We ran rVV10 on SiBr3 (space group R-3) (remark: without LO-TO splitting) and found that its highest optical phonon frequency at Γ is 525 cm⁻¹. We ran DFT (PBEsol) on ZrRhAuZn (space group I-4m2) (remark: without LO-TO splitting) and found that its highest optical phonon frequency at Γ is 219 cm⁻¹.